Computed values

We ran TASK on interstitial O near the interface of amorphous SiO2 on amorphous InGaZnO4 (6.2 Å into the amorphous InGaZnO4 from interface 2, bonded to 1 In + 1 O + 1 Zn at charge +2, bonded to 2 Ga + 1 In + 1 Zn at charge -2) (remark: one site in one model; shallow levels aren't counted; includes a wider rearrangement of the stack; the defect moves or rebonds away from this site; its depth differs with its charge) and found that its stable charge state at the VBM of amorphous InGaZnO4 is 2 e and its thermodynamically stable charge state for E_F at the a-InGaZnO4 CBM is -2 e. When the gas-phase reaction Al(CH3CH(CH2)CH3)F2 → Al(CH3)F2 + CH3CHCH2 is calculated with optB88-vdW//PBE0-D3(BJ) (remark: the same calculation in ωB97M-V missed its lab check on main-group barriers), the activation enthalpy of an individual reaction step at 298 K is 133.8 kJ/mol. We ran transition-state theory on r2SCAN+rVV10 on Rh/W(110), single adatom at a close-packed step (remark: this method missed its lab check on barriers; the slab's magnetism may be an artefact) and found that its hopping rate per path along the step edge, at its foot, at 25 °C is 620 s⁻¹, its hopping rate per path along the step edge, at its foot, at 100 °C is 55000 s⁻¹, its hopping rate per path along the step edge, at its foot, at 250 °C is 9.2e+06 s⁻¹ and its hopping rate per path along the step edge, at its foot, at 400 °C is 1.6e+08 s⁻¹. When a Pca2_1 Hf0.5Zr0.5O2 (111) slab in vacuum (6 cation layers) (polar c axis, layer-by-layer Hf/Zr ordering, no adsorbates) is calculated with r2SCAN+rVV10 (remark: not checked against measurements; includes the effect of the field from its faces' net charge), the half the slab's total excess 2D stress along the 7.14 Å lattice vector (tensile positive) is 2.62 N/m, the surface excess stress per side of the slab, at right angles to the 7.14 Å cell axis (negative if compressive) is 2.71 N/m and the magnitude of the excess shear stress per face along the 7.14 Å cell edge is 0.33 N/m. We ran RPBE on rescaled rev-vdW-DF2 geometries on Ga substituting for one Nb atom in the first layer of the Nb(110) surface (remark: the same calculation in rev-vdW-DF2 missed its lab check on pure metals) and found that its formation energy of substitutional Ga at the Nb site relative to GaH3(g) − 3/2 H2(g) and Nb(s) is -2.27 eV and its energy of the impurity at this site relative to the same kind of site 4.6 Å deep (negative means more stable here) is -0.44 eV. We ran HSE06 on r2SCAN+rVV10 geometries on Hf0.5Zr0.5O2 in the tetragonal P42/nmc phase with 6.25% germanium substitution on the cation sublattice (on a (111) polar-phase template at -2% epitaxial strain, in its own energetically favored orientation, one Hf15Zr15Ge2O64 quasirandom configuration) (remark: the same calculation in r2SCAN+rVV10 missed its lab check; the tetragonal cell is distorted, and is tetragonal only on average) and found that its energy referenced to the polar Pca21 film is -33.1 meV per formula unit. We ran HISS on an interstitial O2 molecule in amorphous In-Ga-Zn oxide (In:Ga:Zn = 5:1:6) (next to a cavity, relaxed structure at charge 0: triplet O2 bound to Zn through one O at 2.27 Å, second O not metal-bound) (remark: a learned potential made the glass; not checked against measurements, and a related check on crystals missed; one site in one model) and found that its effective Hubbard correlation energy U of the defect is 0.12 eV. We ran rev-vdW-DF2 on AlH(CH3)2F(ads) → Al(CH3)2F(ads) + H(ads) on Al-terminated Al3Ti(110) (remark: this method missed its lab check) and found that its E_TS − E_IS, with the adsorbed reactant as initial state is 0.07 eV.